Fe6Ir2RhAu3 (space group C2/m) by PBEsol+DMFT => largest lasting moment of a d shell in the paramagnet 2.674 μB, largest instantaneous moment of a d shell 2.865 μB
Li-Ru compound Li3Ru (space group P63/mmc) by PBEsol+SOC => magnetic moment 0.16 μB/atom
Y2LuAlO (yttrium lutetium aluminum oxide) (space group P4/mmm) by vdW-DF2 => volume 22.0 Å³/atom
Ir-Ni-Ga compound Ir2NiGa (space group P4/mmm) by optB86b-vdW => volume 13.2 Å³/atom
K4H3F (space group I4/mmm) by PET-MAD-S 1.6 (machine-learned potential) => bulk modulus 18 GPa
In5P3AsSb (space group Cm), +1.5% biaxial strain in the (001) plane by evGW@r2SCAN => theoretical band gap 0.57 eV
ScAg2GaS4 (scandium silver gallium sulfide) (space group I-4) by MACE-MPA-0 (machine-learned potential) => formation energy -0.81 eV/atom
ordered YSi0.5Ge1.5 (space group C2221) by r²SCAN => mean distance from Ge to its 3 nearest neighbours 2.524 Å
Nb2VMn3 (space group P4/mmm), +3% biaxial strain in the (110) plane by r²SCAN => lowest optical phonon at the zone centre (negative if imaginary) 94.45 cm⁻¹
Sr-Au-Al compound SrAu2Al3 (space group P6/mmm) by HSE => volume 20.0 Å³/atom
Nb-Co-Zn compound NbCo2Zn (space group Fm-3m), -1.2% biaxial strain parallel to (001) by r²SCAN => magnetic moment 0.26 μB/atom
ZnTa2O6 (zinc tantalum oxide) (space group C2/m), fixed CdTa2O6 cell by GGA-PBEsol => lowest optical phonon at the zone centre (negative if imaginary) -121.5 cm⁻¹, mean electronic relative permittivity 4.546, long-wavelength refractive index (mean over directions) 2.132
ZrSn2S3Se3 (space group P3m1), +0.75% uniaxial strain along [11-20] by PET-MAD-S 1.6+D3(BJ) (machine-learned potential) => volume 24.5 Å³/atom
N2O (space group Pnma), P = 1 GPa by DD-RSH-CAM => theoretical smallest direct gap 11.16 eV
Rb2SBr4I2 (space group C2/m) by GGA-PBEsol (remark: without LO-TO splitting) => highest zone-center phonon 293 cm-1
Mg2Zn3S2Se3 (space group R3m) by r2SCAN50 => theoretical band gap 5.37 eV
RbNaMg2P2 (rubidium sodium magnesium phosphide) (space group P4mm) by r²SCAN => electron effective mass 0.24 m_e
Ag2YGaSe4 (silver yttrium gallium selenide) (space group I-4) by PBE0 => bulk modulus 49 GPa
Zn2CaCs2Se3S (space group Cm) by PET-OMat-S (machine-learned potential) => volume 30.0 Å³/atom
Ba6Te2S3Se (space group C2) by GGA-PBEsol (remark: doubtful) => electron effective mass 0.40 m_e
AuSiAs (space group R3m), +1.5% strain applied along the [11-20] axis by r²SCAN => energy relative to the unstrained cell 1.585 meV/atom, uniaxial stress, positive in tension 1.474 GPa
CaAuAs (calcium gold arsenide) (space group Amm2) by AM05 => volume 22.3 Å³/atom
Sc-Co-Pd-In compound ScCoPdIn (space group F-43m) by PBEsol+DMFT => theoretical band gap 0.00 eV
NbCdBr4 (niobium cadmium bromide) (space group C2/m), fixed NbCdI4 cell by HSE06+D3(BJ) => lowest optical phonon at the zone centre (negative if imaginary) 42.06 cm⁻¹